Task: estimate the r²SCAN+rVV10 result for the reaction O-H* + O-SiH3* → (O)2SiH2* + H2 (later ligand exchange; following O-H* + SiH3(NiPr2) → O-SiH3* + HNiPr2; the grafted Si is bonded to one O of the surface) on amorphous InGaZnO4 with 6.9 OH per nm² (1.16 nm² cell) (remark: may be largely strain; one patch of a glass that a learned potential made).
Answer: zero-point correction to ΔE_rxn, to the separated products -0.18 eV

Task: estimate the transition-state theory on HSE06-D3(BJ)//r²SCAN+rVV10 result for the reaction O-H* + VOCl3 → O-VOCl2* + HCl (first ligand exchange) on α-cristobalite SiO2(101) with 4.9 single silanols per nm² (1.63 nm² cell) (remark: r2SCAN+rVV10 missed its lab check on barriers).
Answer: common logarithm of the rate constant in s⁻¹ for the adsorbed reactant to cross the barrier at 300 °C 8.0 and common logarithm of the rate constant in s⁻¹ for the adsorbed reactant to cross the barrier at 400 °C 8.6